First-principles data

Bi3SbTe6 [Cm], neutral Bi vacancy (site 3 of 3), 30-atom cell, from the pure elements | PET-OMat-S+D3(BJ) (machine-learned potential) | E$_f$: 2.00 eV
Sn3Si2 [R-3m], neutral Sn vacancy (site 3 of 3), 30-atom cell, Sn-rich | LAK (remark: doubtful: it includes the strain energy of another functional's geometry) | E$_f$: 0.81 eV
Hf3TiC4 [Cmmm], neutral Hf-on-Ti antisite, 32-atom cell, from the pure elements | PBE | E$_f$: -0.44 eV
TaSTe [I$\bar{4}$m2], neutral missing tellurium atom, 24-atom supercell, referenced to the pure elements | AM05 (remark: doubtful: it includes the strain energy of another functional's geometry) | E$_f$: 1.42 eV
Ba$_2$N [R$\bar{3}$m], neutral missing nitrogen atom, in the barium-rich limit, using a cell of 36 atoms | PBEsol | E$_f$: 0.52 eV
rocksalt NaBr [Fm$\bar{3}$m], neutral missing bromine atom, in the sodium-rich limit, using a cell of 32 atoms | PBE | E$_f$: 0.87 eV
GeHf$_3$O$_8$ [C2], neutral missing hafnium atom (site 1 of 2), 24-atom supercell, referenced to the pure elements | PBE (remark: doubtful) | E$_f$: 15.96 eV
ZrSiS [P4/nmm], neutral missing silicon atom, 24-atom supercell, referenced to the pure elements | PET-OMat-S (machine-learned potential) | E$_f$: 2.11 eV